DFT results

Si vacancy with added 2 H near the interface of SiO2 on the polar faces of 4H-SiC, interface 1 (SiO2 on the silicon face, (0001), of 4H-SiC), 3.2 Å into the 4H-SiC; DFT-HSE06 (remark: one site in one model; a broken-symmetry spin state; this method missed its lab check); transition level above valence band of 4H-SiC (0/-1): 1.38 eV